Calculations on gaseous Sc(OEt)3⁺ (doublet, cation of: triethoxoscandium) with ωB97X-D3(BJ) yield a Sc partial atomic charge (Hirshfeld) of 0.90 e, a least positive Hirshfeld charge on one ethoxo ligand of -0.14 e, a most positive Hirshfeld charge on one ethoxo ligand of 0.37 e, a net Hirshfeld spin population at the Sc site of 0.01, a lowest Hirshfeld spin population on one ethoxo ligand of 0.01 and a highest Hirshfeld spin population on one ethoxo ligand of 0.96.

With ωB97X-D3(BJ), we obtain for gaseous ScEt2(OH)⁻ (doublet, rearranged, anion of: diethyl(hydroxo)scandium) a Sc partial atomic charge (Hirshfeld) of 0.14 e and a net Hirshfeld spin population at the Sc site of 0.89.